GaNbO4 (gallium niobate) (space group C2/m), +1.5% biaxial strain in the (001) plane
functional: PET-MAD-S 1.6 (machine-learned potential)
E_strained − E_unstrained: 5.686 meV atom⁻¹
mean in-plane normal stress in the tension-positive convention: 4.775 GPa